| Compound | System | Method | Remark | Result |
|---|---|---|---|---|
| the reaction Mo((CH3)3CN)2(N(CH3)2)2* → Mo(CH3C(CH2)(CH3)N)((CH3)3CN)(N(CH3)2)2* + H* on Mo(110) precovered with 4.6 H per nm² | 1.75 nm² cell | rev-vdW-DF2 | - | dTS(C-H), breaking bond 1.56 angstrom; magnitude of the imaginary frequency at the transition state in the rigid-slab approximation 1112 cm⁻¹; net Bader charge of the adsorbate at the transition state -1.86 e; ZPE difference between transition state and initial state -0.17 eV |
| reaction Ir(chd)* → Ir(cyclo[CH2CHCHCHCHCH])* + H* on Ir(111) | chd: 1,3-cyclohexadiene | rev-vdW-DF2 | - | dTS(C-H), breaking bond 1.53 angstrom; magnitude of the imaginary frequency at the transition state in the rigid-slab approximation 559 cm⁻¹; net Bader charge of the adsorbate at the transition state 0.26 e; ZPE difference between transition state and initial state -0.19 eV |
| the reaction CH3CH(CH3)OH* → CH3C(CH3)OH* + H* on Ru(0001) precovered with 1.9 (EtCp) per nm² | 1.59 nm² cell | rev-vdW-DF2 | - | dTS(C-H), breaking bond 1.57 angstrom; magnitude of the imaginary frequency at the transition state in the rigid-slab approximation 947 cm⁻¹; net Bader charge of the adsorbate at the transition state -0.20 e; ZPE difference between transition state and initial state -0.17 eV |
| cyclo[CH(O)CH2CHCHCHCHCH2CH]* + O* → cyclo[C(O)CH2CHCHCHCHCH2CH]* + OH* on Cu(111) | - | rev-vdW-DF2 | - | dTS(C-H), breaking bond 1.32 angstrom; transition-state H–O distance for the bond being formed 1.29 angstrom; magnitude of the imaginary frequency at the transition state in the rigid-slab approximation 1493 cm⁻¹; net Bader charge of the adsorbate at the transition state -1.35 e; ZPE difference between transition state and initial state -0.16 eV |
| the reaction CH* → C* + H* on Rh(111) precovered with 4.0 C per nm² | 1.01 nm² cell | rev-vdW-DF2 | - | dTS(C-H), breaking bond 1.66 angstrom; magnitude of the imaginary frequency at the transition state in the rigid-slab approximation 800 cm⁻¹; net Bader charge of the adsorbate at the transition state -0.29 e; ZPE difference between transition state and initial state -0.14 eV |
| CH3N(CH2)CH3(ads) → CH3N(CH)CH3(ads) + H(ads) on the W(110) surface | - | rev-vdW-DF2 | - | dTS(C-H), breaking bond 1.62 angstrom; magnitude of the imaginary frequency at the transition state in the rigid-slab approximation 974 cm⁻¹; net Bader charge of the adsorbate at the transition state -0.73 e; ZPE difference between transition state and initial state -0.16 eV |
| *CH2CC → *CHCC + *H on the Al/Sc-terminated Al3Sc(111) facet | - | rev-vdW-DF2 | - | dTS(C-H), breaking bond 1.51 angstrom; magnitude of the imaginary frequency at the transition state in the rigid-slab approximation 896 cm⁻¹; net Bader charge of the adsorbate at the transition state -2.52 e; ZPE difference between transition state and initial state -0.14 eV |
| the reaction CH3N(C)CH2CH2NC* → CH3N(C)CH2CHNC* + H* on Al/Co-terminated CoAl(110) | - | rev-vdW-DF2 | - | dTS(C-H), breaking bond 1.72 angstrom; magnitude of the imaginary frequency at the transition state in the rigid-slab approximation 918 cm⁻¹; net Bader charge of the adsorbate at the transition state -1.38 e; ZPE difference between transition state and initial state -0.25 eV |
| reaction Ni(acac)2* → Ni(CH3C(O)CC(CH3)O)(acac)* + H* on Al/Ni-terminated NiAl(110) precovered with 1.2 acac per nm² | 1.64 nm² cell, acac: acetylacetonate | rev-vdW-DF2 | - | dTS(C-H), breaking bond 1.87 angstrom; magnitude of the imaginary frequency at the transition state in the rigid-slab approximation 675 cm⁻¹; net Bader charge of the adsorbate at the transition state -1.60 e; ZPE difference between transition state and initial state -0.14 eV |
| decomposition of adsorbed cyclo[CH2CH2CH2CHCHCH] to adsorbed 1,3-cyclohexadiene and adsorbed H on Co(0001) | chd: 1,3-cyclohexadiene | rev-vdW-DF2 | - | dTS(C-H), breaking bond 1.46 angstrom; magnitude of the imaginary frequency at the transition state in the rigid-slab approximation 823 cm⁻¹; net Bader charge of the adsorbate at the transition state -0.52 e; ZPE difference between transition state and initial state -0.16 eV |
| CH2CHCH* + O* → CHCHCH* + OH* step on the (111) surface of Ni | - | rev-vdW-DF2 | - | dTS(C-H), breaking bond 1.42 angstrom; transition-state H–O distance for the bond being formed 1.28 angstrom; magnitude of the imaginary frequency at the transition state in the rigid-slab approximation 1551 cm⁻¹; net Bader charge of the adsorbate at the transition state -1.30 e; ZPE difference between transition state and initial state -0.14 eV |
| *CH2CNCH2 → *CH2NCCH + *H on the Ni/Si-terminated NiSi(111) facet | - | rev-vdW-DF2 | - | dTS(C-H), breaking bond 1.53 angstrom; magnitude of the imaginary frequency at the transition state in the rigid-slab approximation 886 cm⁻¹; net Bader charge of the adsorbate at the transition state -2.62 e; ZPE difference between transition state and initial state -0.19 eV |
| the reaction cyclo[C(CH2CH3)CH2CH2CHCH]* → EtCpH* + H* on Si-terminated CoSi2(111) | EtCpH: 1-ethylcyclopentadiene | rev-vdW-DF2 | - | dTS(C-H), breaking bond 1.72 angstrom; magnitude of the imaginary frequency at the transition state in the rigid-slab approximation 434 cm⁻¹; net Bader charge of the adsorbate at the transition state -0.26 e; ZPE difference between transition state and initial state -0.19 eV |
| the reaction CH* → C* + H* on Al-terminated RuAl(100) | - | rev-vdW-DF2 | the barrier may be too low, as DFT didn't follow the whole path | dTS(C-H), breaking bond 1.67 angstrom; magnitude of the imaginary frequency at the transition state in the rigid-slab approximation 676 cm⁻¹; net Bader charge of the adsorbate at the transition state -1.93 e; ZPE difference between transition state and initial state -0.09 eV |